First-principles data

## PbCs2Br4 in I4/mmm, tetragonal
HSE06 under pressure (with r2SCAN+rVV10's cells and pressures) results
least direct HSE06 gap's slope with the logarithm of the volume: 2.90 eV

## RbRu2O5F in I41md
HSE06 results
net magnetic moment: 0.00 μB/atom

## V2ZrH4 in I41/a, tetragonal
r2SCAN results
formation energy: -0.37 eV/atom

## Mn3Cu2F10 in P-1, triclinic
r2SCAN+U results
largest atomic moment: 4.18 μB
magnetisation: 0.83 T

## SmSeO3F in P21/m, monoclinic
HSE06 results
remark: 4f levels left out
computed band gap: 5.56 eV

## Eu4CaBr4F6 in I4mm, tetragonal
r2SCAN+U, with Eu²⁺ and U = 5 eV results
position of the lowest empty 4f level by r2SCAN+U: 12.4 eV
position of the highest filled 4f level by r2SCAN+U: 2.3 eV

## V2Ti5B12 in Immm, orthorhombic
r2SCAN results
net magnetic moment: 0.00 μB/atom

## Mn2LiNaCl6 in Pmn21, orthorhombic
r2SCAN results
volume: 22.2 Å³/atom

## Li3GaSn2 in I41/amd
r2SCAN results
density: 4.81 g/cm³
energy above competing phases: 26 meV/atom
cohesive energy: 2.69 eV/atom
states at Fermi level: 0.24 per eV per atom

## CaGeIrO5 in C2/c
r2SCAN results
largest altermagnetic splitting: 0.13 eV
mean altermagnetic splitting: 0.031 eV
lead of the best altermagnetic order over the best other: 0.0 meV per magnetic atom

## PdNiKF5 in Amm2, orthorhombic
r2SCAN+U results
net magnetic moment: 0.00 μB/atom

## AlAuCoTi in F-43m, cubic
r2SCAN results
largest atomic moment: 1.68 μB
magnetisation: 0.00 T
size of the spin polarisation at Fermi level: 0.0 %
lead of parallel spins over the best other order: -47 meV per magnetic atom

## Au2Mn in Pnma, orthorhombic
r2SCAN results
formation energy: -0.25 eV/atom

## FeMnPb2O6 in I4mm, tetragonal
r2SCAN+rVV10 results
formation energy: -1.55 eV/atom

## Ba2CuReO6 in Fm-3m
r2SCAN results
density: 7.56 g/cm³
energy above competing phases: -4 meV/atom
cohesive energy: 5.50 eV/atom

## Sn3Sc5 in P63/mcm, hexagonal
r2SCAN results
bulk modulus: 77 GPa
shear modulus: 56 GPa
Young's modulus: 135 GPa